Calculated properties

We ran r2SCAN on tetragonal CoGaAl (P4_2/mmc, #131) (+3% [001] uniaxial strain) and found that its atomic volume is 14.7 Å³ per atom.

We ran r2SCAN on cubic MnAu2Ga (Fm-3m, #225) (in the unit cell of MnRh2Ga) and found that its K0 is 291 GPa.

We ran evGW0@r²SCAN on orthorhombic chlorine (Cl) (Cmce, #64) (at 1.5 GPa) and found that its calculated minimum direct energy gap is 6.303 eV.

When orthorhombic lanthanum oxide (La2O3) (Pnma, #62) ((100) in-plane biaxial strain of -0.5%) is calculated with PBE0, the calculated VBM–CBM gap is 4.54 eV. Experiment gives unstrained La2O3 (P-3m1) a band gap of 6.0 eV (approximate).

When Sc4Te3Se (Pm-3m) (Imma order with 50% unlike pairs) is calculated with PBEsol (remark: doubtful: two programs disagree under PBEsol), the energy relative to the Cmmm ordering is 47.16 meV atom⁻¹.

We ran GW (G0W0@r²SCAN) on tetragonal carbon dioxide (CO2) (P4_2/mnm, #136) (at 1 GPa) and found that its calculated VBM–CBM gap is 10.67 eV.

We ran LDA on orthorhombic IrCr2SbO8 (Cmmm, #65) and found that its magnetization M is 0.34 μB per atom.

When hexagonal Co6HfGe4 (P-6m2, #187) is calculated with PET-OMat-S (machine-learned potential), the lowest zone-center optical phonon frequency (negative if imaginary) is 68.82 cm-1.

When orthorhombic CsKS (Pnma, #62) (in the unit cell of RbKS) is calculated with r2SCAN, the Debye temperature derived from elastic moduli is 184.4 K.

When Cs2UO4 (Cmmm) is calculated with r2SCAN, the atomic volume is 27.0 Å³ per atom.

We ran rVV10 on monoclinic C3H6O (P2_1/c, #14) (at 6 GPa) (remark: doubtful) and found that its hole effective mass mh* harmonically averaged over directions is 3.737 m_0.

When CaCu2O3 (Pmmn) (+3% uniaxial strain along [100]) is calculated with LDA, the electronic density of states near the Fermi level (within about 0.4 eV) is 0.295 states/eV per atom.

When rhombohedral TaV2C2 (R-3m, #166) ((11-20) in-plane biaxial strain of +0.8%) is calculated with PBEsol, the atomic volume is 11.1 Å³ per atom.

We ran PET-MAD-S 1.6 (machine-learned potential) on σ-Ta2Al (P42/mnm) and found that its atomic volume is 17.0 Å³ per atom.

When orthorhombic VNiSi3 (Cmmm, #65) is calculated with r2SCAN, the formation energy from the elements is -0.15 eV per atom.

We ran LDA on HgBiAsSe (R3m) (on the lattice of HgInAsSe) and found that its electronic density of states near the Fermi level (within about 0.2 eV) is 0.218 states/eV per atom and its average Fermi velocity is 3.269 10⁵ m/s.